DFT results

silicon (100) surface (2×1) whose dimers each carry one hydrogen atom and one OH group, with all the groups on the same side of the row, surface Si atom (bonded to 3 Si, and to Ru of the adsorbate; 3.0 Å below the adsorbate-free surface's top heavy atom) beside reacted RuO4 (split into O2Ru (on Si) and 2 × O (on Si)), coverage 0.85 × 10¹⁴ cm⁻² by r2SCAN+rVV10 (remark: other products may be lower) => lower end of the Si–Si bond-length range 2.27 angstrom, longest Si–Si bond 2.35 angstrom, Si–Ru(ads) bond length 2.27 angstrom